First-principles data

Al3Ru2 (#139), one S atom captured by the Ru monovacancy, S next to 4 Ru and 5 Al, one Al atom moved from its own site to a site of Ru by DFT-r2SCAN (remark: not checked against measurements) -> E_b of interstitial S to the vacancy (no ZPE, E_b > 0 for attraction) 3.28 eV, vacancy trapping energy of interstitial sulfur with zero-point correction (positive when trapping is favorable) 3.30 eV